Computed values

r²SCAN run on Ca2ZnO2ClBr [I4mm], constrained to the Sr2ZnO2ClBr lattice finished: computed smallest direct gap = 3.788 eV